compound  system  method  d_Sn-Sn (new bond, final state) [Å]
H-covered Ge(001)-2×1  reaction SnCl4(g) + H* → SnCl3* + HCl(g) (exchange with a surface group; the two bonds swap partners) at a surface Sn atom next to Ge, 2.56 nm² cell  r2SCAN+rVV10  2.80